According to r²SCAN + spin-orbit coupling, NdSF (P4/nmm) has an intrinsic carrier concentration at 900 K of 3.8e+15 cm^-3.
At the r²SCAN + spin-orbit coupling level, LaCuMgSe3 (P21/m) (remark: The undoped crystal's own electrons and holes change the coefficient by 10 μV/K or more up to 10¹⁸ per cm³ at 900 K, and the second set's often at heavier doping and lower temperature too. Those values hang on the gap, and on giving electrons and holes the same relaxation time. r2SCAN usually makes a gap too narrow. HSE06 gives these bands a gap of 1.49 eV) shows an intrinsic carrier concentration at 600 K of 6.3e+15 cm^-3 and an intrinsic carrier concentration at 900 K of 2.9e+17 cm^-3.
At the r²SCAN + spin-orbit coupling level, Th2AlH4 (I4/mcm) (remark: The undoped crystal's own electrons and holes change the coefficient by 10 μV/K or more up to 10²¹ per cm³ at 300 K, up to 10²¹ at 600 K and up to 10²¹ at 900 K, and the second set's often at heavier doping and lower temperature too. Those values hang on the overlap, and on giving electrons and holes the same relaxation time. r2SCAN can close a real gap. HSE06 gives these bands no gap) shows an intrinsic carrier concentration at room temperature of 1.6e+21 cm^-3, an intrinsic carrier concentration at 600 K of 1.6e+21 cm^-3 and an intrinsic carrier concentration at 900 K of 1.8e+21 cm^-3.
At the HSE06 + spin-orbit coupling level, ZnGeAsP (Cc) shows an intrinsic carrier concentration at 900 K of 3.4e+15 cm^-3.